First-principles data

Li_Zn–Zn_Ga in InGaZnO4 in P2/m (ordered cation arrangement, most stable geometry at each charge q) was studied in DFT-HSE06 (remark: it may have changed its form; not checked against measurements), where its change in formation energy at -2% biaxial strain in the (001) plane (charge 0) equals 126 meV and its change in formation energy at +2% biaxial strain in the (001) plane (charge 0) equals -258 meV. An O atom (in C8H14HfNO; bonded to C and Hf; accepting an H bond from O) of the adsorbed product of the step O-Hf(C5H5)(NMe2)2* + MeOH → O-Hf(C5H5)(NMe2)(OMe)* + HNMe2 (earlier: HfCp(NMe2)3 binds at O-H and loses NMe2 as HNMe2) on silanol-terminated SiO2 (α-cristobalite, (101) face) with 4.9 single ≡Si–OH sites per nm² (adsorbed at an areal density of 0.61/nm²) was studied in PBEsol ΔSCF on r2SCAN+rVV10 geometries (remark: not checked against measurements; the product may have lower forms), where its core-level O 1s binding-energy shift (relative to O bonded to H and C in gaseous MeOH) equals -1.77 eV. Within PBEsol on r2SCAN geometries, W substituting for Ru at the (111) coherent twin boundary in Ru in Fm-3m (remark: not checked against measurements; the reference site may not be converged) is found to have a segregation energy (on the site nearest the fault plane, negative if bound) of -0.027 eV and a segregation energy (on the lowest site near the fault, negative if bound) of -0.042 eV. A Cl atom (bonded to Ta; Cl-Ta 2.25 Å; one of 2 alike) of intact adsorbed TaCl5 on bare Si(100), with buckled dimers (p(2×2)) (coverage 0.85 per nm²) was studied in r2SCAN ΔSCF on r2SCAN+rVV10 geometries (remark: not checked against measurements; partly dissociated, with a bond stretched by over 18%; at best metastable, as a reacted form is lower; less sure, as electrons probably drifted into a level that the hole pulls down), where its core-level Cl 2p3/2 binding-energy shift (relative to Cl bonded to Ta in gaseous TaCl5, 2.27 Å from its heavy neighbour) equals -1.57 eV and its final-state (screening) part of the Cl 2p3/2 shift (relative to Cl bonded to Ta in gaseous TaCl5, 2.27 Å from its heavy neighbour) equals -2.11 eV.